Crystal  Symmetry  System  Method  Remark  Result  measured
CaMnSi  P4/nmm  (100) surface, 3.9 Å film  RPBE  doubtful: it includes the strain energy of another functional's geometry  surface energy per unit area 1.13 J/m^2  -
HfZrTi2Se8  Pmm2  Nb substituting for Ti (site 1 of 2), 1 in 4  PBEsol  doubtful  total magnetization of the cell 0.185 Bohr magnetons; maximum atom-resolved spin moment 0.083 Bohr magnetons  -
Ti2Nb2CN3  I4/mmm  -  MS2  doubtful: it includes the strain energy of another functional's geometry  mixing enthalpy with respect to P4/mmm TiNbN2 and P4/mmm TiNbC2 -25.71 meV per atom  -
VSnS3Se  P21/m  sheet, 2 layers  PBE+D3(BJ)  -  WF 5.60 eV  -
H2Al2SO3  -  neutral Va_Al center (4-fold site) in a sheet, 32-atom cell, from the pure elements  PBE+D3(BJ)  doubtful: it includes the strain energy of another functional's geometry  defect formation enthalpy ΔH_f 6.40 eV  -
PbGe  No. 216  C_Ge center, 1 in 16  MACE-MPA-0 (machine-learned potential)  -  substitution energy 2.62 eV  -
Th2S3-type Ti2O3 (0 0 1)  -  12.3 Å film  PBE  -  WF 3.45 eV  Ti2O3 (R-3c): work function = 3.9 eV (single crystal, (10-12) face, UHV cleaved)
TiCrC2  R-3m  P substituting for C, 1 in 14  SevenNet-l3i5 (machine-learned potential)  -  substitution energy -0.91 eV  -
MgZn2O3  Cm  -  AM05  -  E_f -1.80 eV/atom  -
CuO (1 0 1)  No. 131  10.1 Å film  PBEsol  -  N(E) within ~0.2 eV of E_F 0.598 states/eV per atom  -
SnGeS2  Pmc21  sheet, 2 layers  rev-vdW-DF2  -  mean nearest-neighbor separation 2.500 Å; z_max − z_min of the atomic positions 8.215 Å; mean interlayer distance 5.431 Å  -
MgZnO2  Cmmm  (010) surface, 7.7 Å film  rigid-ion Morse (force field)  -  surface energy per unit area 2.91 J/m^2  -
In2GaP3  No. 156  Sn_In center (site 2 of 2), 1 in 8  PBE  doubtful: it includes the strain energy of another functional's geometry  substitution energy 1.01 eV  -
ordered AlAs0.5Sb0.5  No. 160  neutral H_i center, 28-atom cell, from the pure elements  MACE-MPA-0+D3(BJ) (machine-learned potential)  -  defect formation enthalpy ΔH_f 0.70 eV  -
ordered Au2As0.5P2.5  No. 8  -  HSE06  doubtful: it includes the strain energy of another functional's geometry  mixing enthalpy with respect to C2/m Au2P3 and C2/m Au2As3 -6.022 meV per atom  -
MoRuNi (1 0 0)  No. 12  9.3 Å film  PBEsol  -  surface energy per unit area 2.72 J/m^2  -